DFT results

Formula  Symmetry  System  Theory  Remark  Result
CuBeS2 (copper beryllium sulfide)  P-4m2  metal: Li  r²SCAN+rVV10  -  reductive stability limit versus lithium metal 2.06 V; Li capacity of the first reduction step 131 mAh/g
Li3MgNi4O8 (lithium magnesium nickel oxide)  R-3m  metal: Li  r2SCAN  -  reductive stability limit versus lithium metal 2.20 V; Li capacity of the first reduction step 110 mAh/g; oxidation potential vs. Li metal 3.01 V; Li capacity of the first oxidation step 53 mAh/g
lithium orthoniobate  P2/c  -  r2SCAN  the crystal is unstable  reductive stability limit versus lithium metal 1.02 V; span of the voltage stability range referenced to Li 2.48 V
Li2O  Fm-3m  metal: Li  r2SCAN  -  reductive stability limit versus lithium metal 0.00 V; Li capacity of the first reduction step 0 mAh/g; oxidation potential vs. Li metal 2.89 V; Li capacity of the first oxidation step 897 mAh/g
LiMn2AsO6  R3  metal: Li  r²SCAN+U  -  reductive stability limit versus lithium metal 3.56 V; Li capacity of the first reduction step 47 mAh/g; oxidation potential vs. Li metal 3.60 V; Li capacity of the first oxidation step 47 mAh/g
Cu2PO4  I-42m  metal: Li  vdW-DF3-opt2  -  reductive stability limit versus lithium metal 3.46 V; Li capacity of the first reduction step 121 mAh/g
Ni3In2Se2 (nickel indium selenide)  R-3m  metal: Li  r2SCAN  -  reductive stability limit versus lithium metal 1.92 V; Li capacity of the first reduction step 48 mAh/g
TbErCl6 (terbium erbium chloride)  P-3  metal: Li  r2SCAN  -  reductive stability limit versus lithium metal 0.74 V; Li capacity of the first reduction step 75 mAh/g
MgBe2Nb2S6  Pm  metal: Li  r2SCAN  -  reductive stability limit versus lithium metal 1.60 V; Li capacity of the first reduction step 35 mAh/g
N2S4O4  P1  metal: Li  r²SCAN+D4  -  reductive stability limit versus lithium metal 4.35 V; Li capacity of the first reduction step 139 mAh/g